Calculated properties

compound; space group; case; method; remark; result
LiZn₇Ag₆; #38; -; PBEsol; doubtful: it relaxed to a cell whose proportions differ from the given one's by over 8%; "reflectance at 589 nm 74.10 %; refractive index at 589 nm 1.025; extinction coefficient at 589 nm 3.424; refractive index at 193 nm 0.821; extinction coefficient at 193 nm 1.451"
ZrW₂MoSe₅S₃; #6; -; GAM; -; "reflectance at 589 nm 37.34 %; refractive index at 589 nm 3.997; refractive index at 193 nm 1.781; extinction coefficient at 193 nm 2.073"
ordered SrHf₀.₅Zr₀.₅O₃; #83; -; HSE06+BSE; -; "reflectance at 589 nm 13.94 %; refractive index at 589 nm 2.192"
AlB2-type YB₂; -; -; mBEEF; -; "reflectance at 589 nm 32.61 %; refractive index at 589 nm 2.799; extinction coefficient at 589 nm 1.478; refractive index at 193 nm 2.456; extinction coefficient at 193 nm 1.507"
SnSTe; #26; -; r2SCAN+D3(BJ); -; "reflectance at 589 nm 34.93 %; refractive index at 589 nm 3.506; extinction coefficient at 589 nm 1.117; refractive index at 193 nm 1.459; extinction coefficient at 193 nm 2.467"
CaAl2O4; P21/m; K substituting for Ca, 1 in 4; PBEsol; doubtful: the moment doesn't fit the electron count, so bands are partly filled on this k-mesh; "reflectance at 589 nm 5.175 %; refractive index at 589 nm 1.581; extinction coefficient at 589 nm 0.085; refractive index at 193 nm 2.171; extinction coefficient at 193 nm 0.286"
InGaB2As3Sb; P1; -; r²SCAN; -; "reflectance at 589 nm 37.91 %; refractive index at 589 nm 4.112; extinction coefficient at 589 nm 0.596; refractive index at 193 nm 1.318; extinction coefficient at 193 nm 2.749"
HfCo₂Ni₂Ga₃; #115; -; r²SCAN; -; "reflectance at 589 nm 46.90 %; refractive index at 589 nm 3.313; extinction coefficient at 589 nm 2.521; refractive index at 193 nm 1.730; extinction coefficient at 193 nm 2.335"
W₄Ta₇Mo₅; #215; -; LDA; -; "reflectance at 589 nm 55.97 %; refractive index at 589 nm 3.286; extinction coefficient at 589 nm 3.389; extinction coefficient at 193 nm 3.143"
Hf₆InGaN; #156; -; PBEsol; -; "reflectance at 589 nm 51.93 %; refractive index at 589 nm 3.190; extinction coefficient at 589 nm 2.998; refractive index at 193 nm 1.774; extinction coefficient at 193 nm 2.133"
Ti₂NbSi₂; #127; -; mBEEF; -; "reflectance at 589 nm 51.07 %; refractive index at 589 nm 3.409; extinction coefficient at 589 nm 2.903; refractive index at 193 nm 1.950; extinction coefficient at 193 nm 2.515"
WCo₂Pt; #63; -; r²SCAN; -; "reflectance at 589 nm 63.42 %; refractive index at 589 nm 5.314; extinction coefficient at 589 nm 4.271; refractive index at 193 nm 1.288; extinction coefficient at 193 nm 2.393"
Cd₃SbBr₃; #221; -; r²SCAN; -; "reflectance at 589 nm 26.60 %; refractive index at 589 nm 2.868; extinction coefficient at 589 nm 0.817; refractive index at 193 nm 1.468; extinction coefficient at 193 nm 1.145"
Zr₃O₄; #69; -; v2-sregTM; -; "reflectance at 589 nm 73.18 %; refractive index at 589 nm 1.382; extinction coefficient at 589 nm 3.865; refractive index at 193 nm 2.040; extinction coefficient at 193 nm 0.597"
Ba2OsRhO6; R-3; -; r²SCAN; -; "reflectance at 589 nm 40.78 %; refractive index at 589 nm 2.065; extinction coefficient at 589 nm 2.134; refractive index at 193 nm 1.570; extinction coefficient at 193 nm 0.843"
SrRuO₃; #74; -; r²SCAN; doubtful: two programs disagree under PBEsol; "reflectance at 589 nm 16.96 %; extinction coefficient at 589 nm 0.800"